compound	symmetry	method	net magnetic moment [μB per atom]
AuCu3-type YPt$_3$	-	r2SCAN	0.00
Zr3SiC2	P63/mmc	r2SCAN	0.00
Hf2N2S	Immm	HSE06+D3	0.00
cubic sodium molybdate	-	HSE06	0.00